AgSb₂ (space group P3̄m1) by r2SCAN+rVV10 => mean atomic volume 25.2 Å^3/atom
C₄H₄CoN₂O₆V₂ (space group C2/c) by r2SCAN+rVV10 => Co 3d electron count per atom (filled states) 7.1, DOS-weighted average of E − E_VBM over occupied Co 3d states -2.21 eV, V 3d electron count per atom (filled states) 2.9, DOS-weighted average of E − E_VBM over occupied V 3d states -4.68 eV, C 2p electron count per atom (filled states) 2.4, DOS-weighted average of E − E_VBM over occupied C 2p states -6.07 eV